At the r2SCAN meta-GGA level, O vacancy with added H near the amorphous La₂O₃/amorphous SiO₂ interface (3.1 Å into the amorphous La2O3 from interface 1) (remark: one site in one model; shallow levels aren't counted; the passivant doesn't stay bonded at the defect; includes a wider rearrangement of the stack) shows a stable charge state at the VBM of amorphous La₂O₃ of 3 e and a most stable charge state when EF lies at the CBM of a-La₂O₃ of -1 e. At the TASK level, interstitial H near the a-La₂O₃/a-HfO₂ interface (0.1 Å into the amorphous La2O3 from interface 1, bonded to 1 O at charge +1, bonded to 1 Hf + 2 La at charge -1) (remark: one site in one model; shallow levels aren't counted) shows a stable charge state at the VBM of amorphous La₂O₃ of 1 e and a most stable charge state when EF lies at the CBM of a-La₂O₃ of -1 e.